Computed values

Calculations on a Zn atom (bonded to 4 O; 3.06 Å from the defect) at interstitial H (charge -1; as a hydroxyl; nearest metals Zn at 2.4 Å, Ga at 2.4 Å, In at 2.6 Å, In at 2.8 Å and Zn at 3.0 Å) in amorphous In-Ga-Zn oxide (In:Ga:Zn = 2:1:3) with r2SCAN meta-GGA (remark: such values missed their lab check; a learned potential made the glass; metals trap two of the electrons, and in HSE06 such forms are almost never as stable as charge +1) yield a ⁶⁷Zn NMR quadrupolar coupling parameter C_Q of -16.1 MHz and an EFG asymmetry parameter η of 0.71.

Calculations on a Zn atom (bonded to 4 O at 1.92 to 2.06 Å) in amorphous Ga-Zn oxide (Ga:Zn = 1:5) (defect-free, quenched sample 5) with r²SCAN with semicore states (remark: such values missed their lab check; a learned potential made the glass; the sign means little, as η is near 1) yield a ⁶⁷Zn NMR quadrupolar coupling parameter C_Q of 27.3 MHz.

With r²SCAN with semicore states, we obtain for a Zn atom (bonded to 4 O at 1.92 to 2.00 Å) (the higher in coupling of 2 such) in In-Zn-O in the amorphous phase (In:Zn at. ratio 1:3) (defect-free, melt-quenched sample 7) (remark: such values missed their lab check; a learned potential made the glass) a ⁶⁷Zn NMR quadrupolar coupling parameter C_Q of 17.6 MHz.

Calculations on a Zn atom (bonded to 4 O; 3.36 Å from the defect) at an O vacancy (charge 0; the missing O was bonded to 2 In and 1 Zn; nearest metals In at 1.6 Å, Zn at 1.6 Å, In at 2.1 Å, Zn at 2.9 Å and Zn at 3.2 Å) in In-Zn-O in the amorphous phase (In:Zn at. ratio 1:2) with LAK on r²SCAN geometries (remark: such values missed their lab check; a learned potential made the glass) yield a ⁶⁷Zn NMR quadrupolar coupling parameter C_Q of 20.7 MHz.